HSE06 predicts that strontium hafnium titanium oxide (Sr4Hf3TiO12) [P-1, no. 2] has a calculated band gap Eg of 4.33 eV.

r2SCAN predicts that CsSb2S4 [P-1, no. 2] has a ΔHf of -0.64 eV/atom.

r2SCAN predicts that intermetallic RuZn [P-6m2, no. 187] has a current spin polarization (I_maj − I_min)/(I_maj + I_min) of 12 %, a lowest plasma frequency ωp along any direction of 6.67 eV, a plasma frequency maximized over polarization directions of 6.72 eV, a ρλ product of 8.1 10⁻¹⁶ Ω m², a resistivity–mean free path product along the most favorable axis of 7.5 10⁻¹⁶ Ω m² and a ρλ along the worst axis of 9.6 10⁻¹⁶ Ω m².

Boltzmann equation in r2SCAN, with Se's mass set to 32.1 gives La4O4Se2S [Amm2, no. 38] (temperature: 300, mass of: Se, mass: 32.1) a relative coherence contribution to the lattice thermal conductivity at 300 K (BTE, r2SCAN, one element's mass changed) of 4.96 %, a 4-phonon to total scattering rate ratio τ_4ph⁻¹/τ_tot⁻¹ for heat-carrying modes with one element's mass rescaled (phonon BTE, r2SCAN, 300 K) of 6.0 %, a Λ50 at 300 K (phonon BTE, r2SCAN, mass of one element changed) of 25.3 nm, a r2SCAN phonon thermal conductivity in the a direction at 300 K from Boltzmann transport theory with one element's mass artificially altered of 4.79 W/m-K, a b-direction κph at 300 K from the Peierls–Boltzmann equation at the r²SCAN level, with one element assigned a different atomic mass of 6.40 W/m-K and a phonon thermal conductivity in the c direction at 300 K from the BTE with r2SCAN force constants and one element assigned a different mass of 2.69 W/m-K.

r2SCAN predicts that intermetallic Co5Ni3(221) [Cmmm, no. 65] has a vacuum work function of 4.99 eV.

a calculation of effective masses (r2SCAN on HSE06's structure, without spin-orbit coupling) gives AlN [F-43m] a minimum VB1–VB2 splitting over states near the VBM of 0.00 eV, a mh* along the lightest direction of 1.38 m_0, a mh* along the heaviest direction of 1.38 m_0, a splitting between the spin-up and spin-down valence band maxima of 0.00 eV and a separation ΔE between the top valence band and the next lower band at the hole band edge of 0.00 eV.

r2SCAN predicts that the (01-12) surface of lithium calcium nickel germanide (LiCaNi2Ge2) [P-3m1, no. 164] (spin-paired calculation) has a vacuum work function of 4.03 eV.

r2SCAN+U with independent particles and r2SCAN+U's gap, where absorption reaches 1 per μm predicts that manganese molybdenum oxide (Mn3MoO6) [R-3, no. 148] (remark: by direct transitions alone, 0.21 eV above the indirect gap) has an optical absorption edge taken at α = 1 μm⁻¹ of 1.05 eV.

r2SCAN+rVV10 gives intermetallic Li2HgBi [Fm-3m, no. 225] a net spin moment of 0.00 μB/atom.

r2SCAN predicts that Sr3LuIrO6 [R-3c] has a volumetric mass density of 7.75 g/cm³, a ΔE vs. competing phases of -6 meV per atom and a cohesion energy of 5.82 eV/atom.

r2SCAN gives intermetallic VCu [P21/m, no. 11] a maximum atomic magnetic moment μ_max of 1.36 μ_B, a magnetization of 0.00 T, a modulus of the electron spin polarization P(EF) of 0.00 % and a min(E_non-FM) − EFM of -78 meV per magnetic atom.

r2SCAN gives silver silicide (Ag2Si) [Fm-3m, no. 225] a volumetric mass density of 7.42 g/cm³, a ΔE vs. competing phases of 280 meV per atom, a cohesion energy of 3.19 eV/atom and a DOS at the Fermi level of 0.37 per eV per atom.

ensemble Monte Carlo (on r2SCAN's valleys corrected by HSE06) predicts that defect chalcopyrite mercury indium selenide has an electron v_avg from x = 0 to 50 nm under an applied field of 100 kV/cm of 3.65 10⁷ cm/s and a drift velocity of electrons in an electric field of 100 kV/cm of 0.68 10⁷ cm/s.

LDA gives U2Co2In [P4/mbm] an elastic shear modulus of 55 GPa and a tensile modulus of 148 GPa.

r2SCANh predicts that copper magnesium oxide (CuMg3O4) [Pm-3m, no. 221] has a ΔHf of -2.39 eV/atom.

r2SCAN gives L12 HfRh3 a volumetric mass density of 13.47 g/cm³, a cohesion energy of 6.45 eV/atom and a DOS at the Fermi level of 0.802 per eV per atom.